DFT results

r2SCAN gives monoclinic AsBaPSb (C2, monoclinic) a mean interatomic distance between arsenic and its 2 nearest neighbouring atoms of 2.501 Å and a mean interatomic distance between phosphorus and its 2 nearest neighbouring atoms of 2.440 Å.

HSE06 gives monoclinic ordered Cs2As0.5P2.5 (Cm, monoclinic) a mean interatomic distance between arsenic and its 2 nearest neighbouring atoms of 2.273 Å and a mean interatomic distance between phosphorus and its 2 nearest neighbouring atoms of 2.166 Å.

r2SCAN gives monoclinic AsF4P3Sr4 (Cm, monoclinic) a mean interatomic distance between arsenic and its 2 nearest neighbouring atoms of 2.405 Å and a mean interatomic distance between phosphorus and its 2 nearest neighbouring atoms of 2.287 Å.